r2SCAN gives Rb3Al2GaBi3H3 (R3) (+3% uniaxial strain along [1-100]) (remark: without LO-TO splitting) a highest zone-center phonon of 1615 cm-1.